Simulation summary

We ran r²SCAN0 on Ba2LuBiO6 in R-3, #148 and found that its E_form is -2.7 eV atom⁻¹.
We ran r2SCAN on Na3GeTaSi3O12 in Cc, #9 and found that its E_form is -2.6 eV atom⁻¹.
When SrCuTeF in P4/nmm, #129 is calculated with r²SCAN+rVV10, the E_form is -2.1 eV atom⁻¹.
We ran r2SCAN on Ba2Ag3In in Cm, #8 and found that its E_form is -0.3 eV atom⁻¹.
We ran r2SCAN on LiAg3O4 in P-43n, #218 and found that its E_form is -0.5 eV atom⁻¹.
We ran r2SCAN on Y4NiS3 in R-3m and found that its E_form is -1.8 eV atom⁻¹.
When Hf4PdAg in P4/mmm, #123 is calculated with r2SCAN, the E_form is -0.3 eV atom⁻¹.
When Pb6Te5 in C2/m, #12 is calculated with r²SCAN+rVV10, the E_form is -0.3 eV atom⁻¹.